Simulation summary

| Compound | Space group | System | Method | Remark | Result | experimental value |
|---|---|---|---|---|---|---|
| AgBr | F-43m | +1.5% biaxial strain in the (001) plane, other dimensions held | GFN1-xTB (tight binding) | - | conduction-band effective mass 0.71 m₀ | unstrained AgBr (Fm-3m): electron mass 0.29 m_e (weighted average over directions) |
| LiYCu4 | F-43m, #216 | uniaxial strain ε = -1.5% along [110] | LDA | - | N(E) within ~0.2 eV of EF 0.569 states/eV per atom; E(ε) − E(0) 1.009 meV per atom; applied uniaxial stress (σ > 0 for tension) -1.763 GPa | - |
| Cu2Mn2AsSb | P4mm, #99 | - | PBE | not the ground state | net magnetic moment μ 1.20 Bohr magnetons per atom | - |
| ZnCuMn4O8 | F-43m, #216 | - | PBEsol | - | volume 9.6 Å^3/atom | - |
| WMo3S8 | Pmm2, #25 | biaxially strained by +1% in the (010) plane | GFN1-xTB (tight binding) | doubtful: it relaxed to a cell whose proportions differ from the given one's by over 8% | volume 17.9 Å^3/atom | - |
| SrRuO3 | I4/mcm | +1% biaxial strain in the (001) plane | vdW-DF-C09 | - | N(E) within ~0.2 eV of EF 0.636 states/eV per atom; spin polarization near the Fermi level -16.69 %; largest local spin magnetic moment μ_spin 0.959 Bohr magnetons | unstrained SrRuO3 (perovskite, Pnma): ordered moment 1.4 μB (for Ru, neutron diffraction) |
| PdFeCo3Ni3 | P4mm | - | LDA | - | net magnetic moment μ 1.24 Bohr magnetons per atom | - |
| WS2 | - | two-dimensional structure, uniaxial ε = +1% along the shortest lattice translation | rSCAN | - | conduction band minimum below the vacuum level 4.11 eV | - |
| LiNa2SbI6 | P4/m, #83 | - | SevenNet-l3i5+D3(BJ) (machine-learned potential) | - | Hill-averaged shear modulus GH 6.31 GPa; Hill Young's modulus EH 17.01 GPa; elastic stiffness coefficient c11 22.28 GPa; elastic stiffness coefficient c12 17.05 GPa; elastic stiffness coefficient c13 10.45 GPa; elastic stiffness coefficient c33 54.89 GPa | - |
| Sn3VS8 | Pmm2, #25 | - | PBEsol | - | N(E) within ~0.4 eV of EF 0.372 states/eV per atom; spin polarization near the Fermi level 4.56 %; largest local spin magnetic moment μ_spin 1.065 Bohr magnetons | - |
| TiPb2S4Se2 | P-3m1, #164 | same cell size and shape as TiSn2S4Se2 | AM05 | - | N(E) within ~0.2 eV of EF 0.443 states/eV per atom | - |
| SnGe2Si3N8 | Pm | -2.4% biaxial strain in the (001) plane | MACE-MPA-0 (machine-learned potential) | - | E(ε) − E(0) 12.68 meV per atom; average in-plane stress (tensile positive) -7.196 GPa | - |